[PBEsol] trigonal TiSiC₂ (space group P3m1): elastic-constant Debye temperature TD = 684.1 K